DFT results

Formula  Symmetry  Method  Result
ThRb<sub>2</sub>Cl<sub>6</sub>  P2<sub>1</sub>/c  r2SCAN+rVV10  nearest-neighbour bond length d(Th–Cl) 2.68 angstrom; nearest-neighbour bond length d(Rb–Cl) 3.30 angstrom
NaCaAlF6·H2O  P21/c  DFT (r2SCAN)  calculated VBM–CBM gap 7.8 eV